Calculated properties

DD-PBE0 on HSE06 geometries run on diamond-cubic Ge (Fd-3m), W on Ge's site, at the measured lattice, charge -1, spin 1/2, about D2d symmetry finished: net spin magnetization summed over all Ge sites = 0.20 electrons, net spin magnetization summed over all W sites = 0.80 electrons
PBEsol on HSE06 geometries run on β-Si3N4 (P63/m), Ge on Si's site next to P on Si's site, charge 0, spin 1/2, about C1 symmetry (remark: this charge is never the stable one) finished: net spin magnetization summed over all Ge sites = 0.33 electrons, net spin magnetization summed over all N sites = 0.47 electrons, net spin magnetization summed over all P sites = 0.05 electrons, net spin magnetization summed over all Si sites = 0.15 electrons
DD-PBE0 on HSE06 geometries run on C-type yttrium oxide, complex of an O vacancy defect and a Ge dopant on an Y site, charge state 0, total spin 1/2, Y site with CN = 6 (avg. Y–O 2.28 Å), point group ≈ C1 (remark: this charge is never the stable one) finished: net spin magnetization summed over all Ge sites = 0.39 electrons, net spin magnetization summed over all O sites = 0.29 electrons, net spin magnetization summed over all Y sites = 0.32 electrons